Simulation summary

According to PBEsol, YSc2AlN4 (R-3m) has a compression modulus of 205 GPa.

At the PBEsol level, NiCu (Pm-3m) (remark: doubtful) shows a compression modulus of 193 GPa.